DFT results

Calculations on As on N's site next to Fe on Ga's site in wurtzite GaN (space group P63mc) (charge +2, spin 5/2, about Cs symmetry, nucleus: Ga with 4 N at 1.95 to 1.96 Å, 5.81 Å from the atom with the most spin) with HSE (remark: a state with opposed spins is lower; not HSE06's ground state) yield a ⁶⁹Ga quadrupolar coupling constant CQ of 3.96 MHz, an electric field gradient asymmetry parameter of 0.87, a net unpaired spin inside the atomic Voronoi polyhedron of -0.001 electrons, a local s-channel spin population (PAW-sphere projection) of -0.001 electrons, a Np↑ − Np↓ in the atom's PAW sphere of 0.001 electrons and a Nd↑ − Nd↓ in the atom's PAW sphere of 0.001 electrons.